formula & symmetry & case & method & remark & result \\
\hline
SnV & P6/mmm & - & WC & - & density of states within about 0.2 eV of the Fermi energy 0.871 states/eV per atom \\
CdZnS2 & R3m & +3% shear strain between [0001] and [11-20] & r2SCAN & without LO-TO splitting & highest Γ-point phonon frequency 337 cm^-1 \\
Al$_3$CuNiPt & P3m1 & - & SOGGA11 & - & ρ × λ parallel to the c axis 15.46 10⁻¹⁶ Ω m² \\
cubic potassium zinc trifluoride & - & biaxially strained by +1.5% in the (001) plane & HSE06 & - & calculated band-gap energy 6.13 eV \\
CuY & P6$_3$/mmc & at the lattice parameters of YPt & PBEsol & - & mean nearest-neighbour (NN) spacing 2.830 angstrom; avg. NN distance at the Cu site (8 neighbors) 2.852 angstrom \\
Cd3SSeTe & P3m1, No. 156 & - & PBEsol & - & lowest q = 0 optical phonon frequency ν$_{opt}$ (minus sign if imaginary) 26.70 cm^-1; Tr(κ$_L$)/3 at 300 K 4.390 W/(m K); in-plane (⊥ c) lattice thermal conductivity at 300 K 4.454 W/(m K); lattice thermal conductivity κ$_L$ along c at 300 K 4.262 W/(m K); mean κ$_{lat}$ of the monoisotopic crystal at T = 300 K 4.449 W/(m K) \\
CsMgSb & P4/nmm & - & PBEsol & doubtful & static relative permittivity 12.6 \\
MoPt$_4$W & P4/mmm & +2.4% axial strain in the [001] direction & OFR2 & - & calculated band-gap energy 0.00 eV \\